Task: estimate the r2SCAN result for CuGaMgSe3 (Cm).
Answer: electron effective mass 0.13 m₀

Q: What does rVV10 give for As2S3 (Pnma)?
A: The formation energy from the elements is -0.23 eV atom⁻¹.
In the lab, As2S3 (orpiment, P21/c) shows a formation enthalpy of -96.2 kJ/mol (298.15 K).

Q: What does PBEsol give for Al2AsIn2Sb3 (Pmm2)?
A: The frequency of the lowest Γ-point optical mode (negative values denote imaginary frequencies) is 39.54 cm^-1, the average lattice thermal conductivity at 300 K is 10.47 W m⁻¹ K⁻¹ and the directionally averaged lattice thermal conductivity at 300 K without isotope scattering is 10.53 W m⁻¹ K⁻¹.

Q: What does HSE06 give for Al6RhZn2 (P-62m)?
A: The mean atomic volume is 15.6 Å³/atom.

Q: What does PET-OMat-S (machine-learned potential) give for AgGa4Ru2 (I4/mmm)?
A: The bulk elastic modulus is 125 GPa.

Q: What does LAK give for LaSiZr (P4/nmm)?
A: The mean atomic volume is 26.2 Å³/atom.

Q: What does LDA give for Ca2GeTe3 (P-3m1)?
A: The electron effective mass is 0.39 m₀.

Task: estimate the HSE06 result for CaCo2SbSi (I4mm) (biaxial ε∥ = -1.2%, (001) plane) (remark: without LO-TO splitting).
Answer: ω_max(Γ) 400 cm^-1

Task: estimate the rVV10 result for CuO3Se (P-1) (pressurized to 6 GPa) (remark: not the ground state; without LO-TO splitting).
Answer: ω_max(Γ) 734 cm^-1

Q: What does PBEsol give for InKSTe (Cc) (remark: without LO-TO splitting)?
A: The ω_max(Γ) is 327 cm^-1.

Q: What does HSE12+SOC give for Ga3Mg2Ni (Pmm2) (remark: doubtful: the k-mesh, or the interpolation on it, may be too coarse)?
A: The DOS within ~0.2 eV of EF is 0.282 states/eV per atom.

Q: What does HISS give for Y6Ge3Se2S (C2/m)?
A: The mean atomic volume is 24.6 Å³/atom.